Within r2SCAN+rVV10 on rev-vdW-DF2 geometries, an ordered monolayer of the sulfonic acid C8H18O3S (R-SO3H → RSO3* + ½ H2, R = octyl) on clean Pt(111) (remark: this kind of calculation missed its lab check; at one density or more, includes a rearrangement of the surface) is found to have a packing density with the lowest energy per molecule (out of 3.75, 4.28 and 5) of 4.28 molecules/nm².
Within RPBE on rescaled r2SCAN geometries, a Br<sub>i</sub> center in Ni<sub>2</sub>Al<sub>3</sub> (P-3m1, #164) (energetically most favorable site, gaseous Br<sub>2</sub> as the Br reservoir) (remark: not checked against measurements; the lowest interstitial has a host atom off its site, which may take a high barrier to reach) is found to have a solution energy (without zero-point energy) of 3.27 eV and a solution energy (with zero-point energy from r2SCAN) of 3.29 eV.
Within harmonic transition-state theory on RPBE//rev-vdW-DF2, adsorbed Si<sub>3</sub>H<sub>8</sub> reacting with adsorbed Cl to give adsorbed SiH<sub>3</sub>SiH<sub>2</sub>SiH<sub>2</sub> plus adsorbed HCl on the Si-terminated (10-12) surface of NbSi<sub>2</sub> precovered with 9.1 Cl per nm² (cell cross-section 1.53 nm^2) (remark: the surface itself rearranges; the layer rearranges into a lower form than its reference; the layer rearranges into a higher form than its reference, and a lower one may exist; the layer has a lower arrangement that the search missed; the barrier may be too high, as the path starts above the reactants' lowest state; the search may have missed a lower arrangement of the layer; may include a further rebuilding of the surface) is found to have a log10 of the backward rate constant in s⁻¹ (300 °C, per site at unit coverages) of -13.6.
The H<sub>i</sub>–B<sub>In</sub> center in InP (charge -1, C3v symmetry, further mode above the host's phonon bands: the only one calculated, largest on a P with 3 In as neighbours) was studied in r²SCAN (remark: the defect has a further local mode, which wasn't calculated), where its harmonic wavenumber equals 393 cm-1.